{"compound": "gaseous GeMe2(NMe2)⁺", "system": "cation of: (dimethylamido)dimethylgermanium", "method": "ωB97M-V//ωB97X-D3(BJ)", "ground-state multiplicity": 1}